Simulation summary

| Compound | Space group | Case | Method | Electron affinity (EA) [eV] |
|---|---|---|---|---|
| Na<sub>2</sub>Cr<sub>2</sub>O<sub>7</sub> | No. 2 | (101) facet, O-terminated, with NaO<sub>2</sub> beneath, from the bulk band edges | r²SCAN | 4.86 |